Computed values

According to r²SCAN with semicore states, amorphous Ga2O3 (defect-free) (remark: such values missed their lab check; a learned potential made the glass) has a mean size of the quadrupole coupling C_Q of ⁷¹Ga, highest of 8 quenched samples of 18.8 MHz and a 1σ configurational spread of the mean ⁷¹Ga quadrupole coupling magnitude C_Q among 8 quenched configurations of 0.5 MHz.